Computed values

Compound & System & Functional & Remark & Result \\
\hline
antipolar orthorhombic (Pbca) Hf0.5Zr0.5O2 with Ge on 6.25% of the cation sites & clamped to the polar phase's (111) plane at -1% biaxial strain, in its own lowest orientation, one quasi-random Hf15Zr15Ge2O64 cell & r2SCAN & not checked against measurements & shortest edge of the pseudocubic cell 5.009 Å; middle edge of the pseudocubic cell 5.049 Å; longest edge of the pseudocubic cell 5.234 Å \\
WF$_5$(a) + AlH$_3$F(a) → WHF$_5$(a) + AlH$_2$F(a) on a W(110) surface & - & harmonic transition-state theory on r2SCAN+rVV10//rev-vdW-DF2 & the same calculation in rev-vdW-DF2 missed its lab check on barriers; only an estimate, as no saddle converged; further bonds break past the saddle & log10 of the forward rate constant in s⁻¹ (200 °C, per site at unit coverages) 2.2; log10 of the forward rate constant in s⁻¹ (300 °C, per site at unit coverages) 4.1; log10 of the forward rate constant in s⁻¹ (400 °C, per site at unit coverages) 5.4; log10 of the backward rate constant in s⁻¹ (300 °C, per site at unit coverages) 12.7 \\
gaseous BOCl & name: chlorooxoboron & PBE0-D3(BJ)//ωB97X-D3(BJ) & not checked against measurements & vertical ionization energy 12.52 eV; adiabatic ionization energy 12.24 eV; adiabatic electron affinity 0.25 eV; anion vertical detachment energy 1.94 eV \\
gaseous Ti(O)H2⁺ & doublet, rearranged, cation of: dihydridooxotitanium & ωB97X-D3(BJ) & - & Hirshfeld spin population on each H atom 0.00 \\